Calculations on an O atom (bonded to 1 In and 3 Zn; 3.28 Å from the defect) at interstitial H (charge -1; as a hydroxyl; nearest metals Zn at 2.7 Å, In at 2.8 Å, Ga at 2.8 Å, In at 3.0 Å and Zn at 3.1 Å) in underdense amorphous InGaZnO₄ of density 5.24 g/cm³ with HSE06 on r²SCAN geometries (remark: such values missed their lab check; a learned potential made the glass; metals trap two of the electrons, and in HSE06 such forms are almost never as stable as charge +1; includes a lasting rearrangement of the glass) yield a ¹⁷O NMR quadrupolar coupling parameter C_Q of 2.17 MHz.